reaction W((CH3)3CN)2(N(CH3)2)2* → W(CH3C(CH2)(CH3)N)((CH3)3CN)(N(CH3)2)2* + H* on W(110)
functional: harmonic transition-state theory on optB88-vdW//rev-vdW-DF2
remark: the same calculation in rev-vdW-DF2 missed its lab check on barriers
log10 k$_{fwd}$ (s⁻¹) at 200 °C: 7.5
log10 k$_{fwd}$ (s⁻¹) at 300 °C: 8.5
log10 k$_{fwd}$ (s⁻¹) at 400 °C: 9.2
300 °C reverse rate constant per site at unit coverages, log10(k/s⁻¹): 2.8
log10 of the fraction of gas-phase collisions with the surface that lead to reaction at 300 °C: 0.0

amorphous mixed oxide of indium, gallium and zinc in the atomic proportions 5:1:6, O atom (bonded to 3 In and 1 Zn; 2.93 Å from the defect) at interstitial H (charge -1; as H on metal; nearest metals Zn at 1.7 Å, Zn at 1.8 Å, In at 2.6 Å, In at 2.9 Å and Ga at 3.0 Å)
functional: HSE06 on r²SCAN geometries
remark: such values missed their lab check; a learned potential made the glass; usually not the lowest form at this charge
¹⁷O quadrupole coupling C_Q (eQV_zz/h): 4.47 MHz

bare Mo(110), reaction MoO2(acac)2 → MoO2(acac)2* (between the inhibitors; MoO2(acac)2 = bis(acetylacetonato)dioxomolybdenum) at a full inhibitor layer of bis(dimethylamino)dimethylsilane (bound by SiMe2(NMe2)2 → SiC6H17N2* + ½ H2; 2.0 per nm²), 1.54 nm² cell
functional: rev-vdW-DF2//r²SCAN+rVV10
remark: not checked against measurements; the inhibitors move aside, over an unknown barrier
ΔE, separated reactants → adsorbed products: -1.22 eV

the aqueous cleavage of the Y-O bond of Y(OH)F(H2O)-OY(OH)2(H2O) (a cluster model of Y2O3) by H2O2 (keeping its O-O bond), 3 further explicit waters, etchant at 1 mol/L, an alternative to the lowest path found, a path on which the metal first binds the new group
functional: ωB97M-V/SMD//B3LYP-D4
remark: this method missed its lab check; the metal has fewer neighbors than in many solids, so may react far more easily than its film; the metal may hold too few waters; ωB97M-V's barriers on metals are below measured ones; forms with a further bridge, which can be much lower, were left out
activation free energy at 25 °C (largest rise from the reactants or any earlier minimum): 48.5 kJ/mol

overall reaction Mo(CO)6(g) + 4 SiH3Cl(g) = MoSi2(s) + 2 SiCl2(g) + 6 CO(g) + 6 H2(g)
functional: CCSD(T) with measured sublimation enthalpies and rev-vdW-DF2's formation energy of the solid
ΔH$_{rxn}$(298 K): 3.52 eV

reaction cyclo[C(CH2CH3)(O)CHCHCHCHCH]* → PhEt* + O* on Ru(0001), PhEt: ethylbenzene
functional: r²SCAN+rVV10//rev-vdW-DF2
remark: not checked against measurements
ΔE of reaction with adsorbates at infinite separation: -1.53 eV

diamond cubic Si [Fd-3m], S on Si's site, charge +1, spin 1/2, about C3v symmetry, nucleus: Si with 3 Si at 2.35 Å and 1 S at 2.45 Å, with the most spin, mean of 3 alike
functional: DD-PBE0 on HSE06 geometries
local spin population from Voronoi analysis: 0.111 electrons

Cu(111) with Ru in a quarter of its top layer
functional: RPBE
remark: the slab's magnetism may be an artefact; the added element's arrangement is assumed
electron work function: 4.72 eV

gas-phase reaction Zn(OiPr)2 → Zn(OiPr) + OiPr
functional: PBE0-D3(BJ)
remark: not checked against measurements
BDE at 298 K: 338.3 kJ/mol
ΔS$_{rxn}$ at 298 K and 1 bar: 184 J/(mol K)

dissociation of adsorbed SiCl$_3$N(CH$_3$)$_2$ into adsorbed N(CH$_3$)$_2$ and SiCl$_3$ on the Si-terminated NiSi$_2$(111) surface
functional: r²SCAN+rVV10//rev-vdW-DF2
remark: the same calculation in rev-vdW-DF2 missed its lab check; only an estimate, as no saddle converged; further bonds break past the saddle
E$_a$ from the adsorbed reactant: 0.73 eV
E$_{TS}$ relative to the gas-phase reactant: 0.09 eV

H-covered 4H-SiC(000-1), neutral N atom on C's site, 0.98 nm² cell
functional: r²SCAN+rVV10
remark: this method missed its lab check; its electronic state is in doubt
segregation energy from the fifth atomic layer to the top atomic layer (negative if favourable): 0.66 eV

H_i near the interfaces of the HfO$_2$/SiO$_2$/Si(110) stack, 1.7 Å into the amorphous HfO2 from interface 3, the second interface of SiO2 with HfO2, bonded to 1 O at charge +1, bonded to 2 Hf at charge -1
functional: HSE06 hybrid DFT
remark: one site in one model; this method missed its lab check
isotropic part of the 1H hyperfine tensor at the atom with the largest spin, charge state 0: 1408.2 MHz

interstitial F at the Σ3 (111)[1$\bar{1}$0] symmetric tilt grain boundary in CsCl-type RuAl, 1.62 solute atoms per nm²
functional: RPBE
remark: not checked against measurements
E$_{seg}$ at the most stable site vs. the same site type in bulk RuAl (negative if bound): -2.44 eV

Hf(NMe2)4 adsorbed on bare Ge(100), with buckled dimers (p(2×2)), coverage 0.78 per nm², intact
functional: ωB97M-V//r²SCAN+rVV10
remark: the same calculation in r2SCAN+rVV10 missed its lab check
E$_{ad}$ (negative values indicate attraction to the surface): -3.26 eV

wurtzite GaN with Lu on 8.33% of the cation sites, (0001) film at -2% biaxial strain, one quasi-random Ga44Lu4N48 cell
functional: r²SCAN+rVV10
remark: not checked against measurements
open-circuit longitudinal sound velocity along the c axis: 7.60 km s⁻¹

third transition state in the aqueous cleavage of the Si-O bond of Si(OH)3-OPO(OH)2 (a cluster model of phosphosilicate glass) by water (helped by H3PO4), 3 further explicit waters, etchant at 1 mol/L, associative path; at this point: Si-O breaks
functional: ωB97M-V/SMD//B3LYP-D4
Wiberg index of the scissile Si–O bond to the leaving group: 0.25
IAO atomic charge at the Si centre: 1.91 e
IAO charge q(O) of the leaving atom: -1.02 e

beta-Si3N4 [P63/m], S on N's site, 2c (on the threefold axis) N site, charge +1, no free-carrier scattering, 1e20 defects/cm³, averaged over directions
functional: PBEsol (partly with r²SCAN force constants) + T-matrix and Boltzmann transport
remark: the same calculation in r2SCAN missed its lab check on dopants that give free carriers; the defect's scattering is probably a little low; this method makes the pure crystal's conductivity far too high
lattice thermal conductivity κ$_L$ at 200 K: 151 W m⁻¹ K⁻¹
lattice thermal conductivity κ$_L$ at 400 K: 74.9 W m⁻¹ K⁻¹
lattice thermal conductivity κ$_L$ at 600 K: 50.2 W m⁻¹ K⁻¹

perovskite-structured CaHfO$_3$, (001) film at -1% biaxial strain, space group P21/m
functional: DFT-LDA
remark: not checked against measurements
energy of the strained cell relative to the stress-free cell: 13.4 meV per formula unit
average in-plane stress σ$_{avg}$ (> 0 for tension): -3.6 GPa

Ag substituting for Ta in amorphous TaB$_2$, mean over sites
functional: RPBE on r²SCAN geometries
remark: not checked against measurements; a learned potential made the glass
site-substitution energy against elemental bulk Ag and Ta: 3.20 eV

P21/c ZrO$_2$ with 3.12% of the cations replaced by Mg, charge-balanced by O vacancies at 1.56% site concentration, clamped to the polar phase's (111) plane at +2% biaxial strain, in its own lowest orientation, one quasi-random Zr31MgO63 cell
functional: HSE06 on r²SCAN+rVV10 geometries
remark: not checked against measurements
theoretical bandgap energy (counting any defect levels): 5.17 eV

reaction TaClBr$_2$(g) → TaBr$_2$(g) + Cl(g)
functional: PBE0-D3(BJ)//ωB97X-D3(BJ)
remark: not checked against measurements; a ground state's spin is unsure
BDE(0 K): 4.73 eV

aqueous reaction of [Ag(H$_2$O)$_4$]⁺ with C$_2$H$_7$NO to form [Ag(C$_2$H$_7$NO)(H$_2$O)]⁺ and 3 H$_2$O, ligand, in any protonation state: ethanolamine
functional: ωB97M-V/SMD//B3LYP-D4 with 12 explicit outer waters
remark: this method missed its lab check; the method's mean absolute error on like measurements is 1.8 log units
binding constant expressed as log10 K at 25 °C: 2.7
standard reaction Gibbs energy at 25 °C: -15.4 kJ/mol

Gd-doped wurtzite Al$_{0.83}$Sc$_{0.17}$N with Gd on 8.33% of cation sites, stress-free, one quasi-random Al36Sc8Gd4N48 cell
functional: r²SCAN+rVV10
crystallographic density: 3.950 g/cc
effective frequency of polar phonons polarized perpendicular to c: 603 cm^-1
effective frequency of polar phonons polarized along c: 505 cm^-1

one Co atom on suspended single-layer 1H-MoSe$_2$ with two adjacent Se2 double vacancies, each an empty column, where it lands, in a periodic sheet of 77 atoms
functional: HSE06+rVV10 on r²SCAN+rVV10 geometries
remark: the spin state depends on the k-mesh
E$_{HOMO}$ vs. vacuum level on the side with the atom: -5.37 eV
E$_{LUMO}$ vs. vacuum level on the side with the atom: -4.53 eV